r2SCAN meta-GGA run on MgCuAs (space group P-62m) finished: ΔE_f = -0.42 eV/atom
r2SCAN+U run on VO2 (space group I4/m, No. 87) finished: ΔE_f = -2.40 eV/atom; vs measured: VO2 (P21/c): formation enthalpy -715.5 kJ/mol (298 K)
DFT (PBE) run on quadruple perovskite CaCu3Mn4O12 (space group Im-3, No. 204) finished: ΔE_f = -1.49 eV/atom
DFT (PBE) run on IrVO4 (space group P-421m) finished: ΔE_f = -1.57 eV/atom
r2SCAN meta-GGA run on TlAuS2 (space group C2/c, No. 15) finished: ΔE_f = -0.20 eV/atom
r2SCAN meta-GGA run on Co3FeSe4S4 (space group R3) finished: ΔE_f = -0.37 eV/atom
DFT (PBEsol) run on Li13Sb3Te2 (space group C2/m, No. 12) finished: ΔE_f = -0.76 eV/atom
r2SCAN+rVV10 run on HgIn2Te4 (space group I-42m) finished: ΔE_f = -0.38 eV/atom
r2SCAN meta-GGA run on LiMnC (space group F-43m, No. 216) finished: ΔE_f = 0.18 eV/atom
r2SCAN meta-GGA run on U4Ru7Ge6 (space group Im-3m) finished: ΔE_f = -0.58 eV/atom
r2SCAN meta-GGA run on Rb2NbSbO6 (space group Fm-3m) finished: ΔE_f = -2.17 eV/atom
r2SCAN meta-GGA run on NaRhGeO4 (space group Pmmn) finished: ΔE_f = -1.58 eV/atom